DFT results

formula, system, theory, remark, result
free-standing (110) slab of polar orthorhombic (Pca21) HfO2 with 8 cation layers, "polar axis c, at +3% biaxial strain, bare", PBEsol on r²SCAN+rVV10 geometries, not checked against measurements, "surface energy (mean of both faces, relative to the equally strained crystal) 1.53 J/m²; excess energy over the strain-free bulk monoclinic polymorph (P21/c) 598.5 meV per cation; total energy of the uncleaved crystal at matching strain relative to that of undeformed monoclinic bulk (space group P21/c) 135.9 meV per cation; size of the vacuum-level shift from one face to the other 0.00 eV"
"slab model of the tetragonal ZrO2 (112) surface (P42/nmc, free-standing, 8 cation layers)", "indexed on a 3.6 × 3.6 × 5.2 Å cell, 2×1 cell, bare", LDA on r²SCAN+rVV10 geometries, not checked against measurements; it may have no barrier to the lower form; only metastable, surface energy (mean of both faces) 1.83 J/m²; energy with respect to the bulk monoclinic (P21/c) phase 582.7 meV per cation; size of the vacuum-level shift from one face to the other 0.00 eV
vacuum-separated Hf0.5Zr0.5O2 (100) slab containing 6 cation layers and constructed from the monoclinic structure (space group P21/c), "Hf and Zr in alternate planes, with 4 H2O taken up on each face per 27 Å² cell", r²SCAN on r²SCAN+rVV10 geometries, the same calculation in r2SCAN+rVV10 missed its lab check, "surface energy (mean of both faces, relative to the crystal and free H2O at 0 K) -0.87 J/m²; [E(slab + n H2O) − E(bare slab) − n E(H2O)]/n -1.158 eV"